Simulation summary

Within DFT-PBEsol, MgCa₂N₂ in C2/m, #12 is found to have a volume per atom of 17 Å³ per atom.
Al₃Ni₂Ti in P3̄m1, #164 was studied in HSE03, where its volume per atom equals 13 Å³ per atom.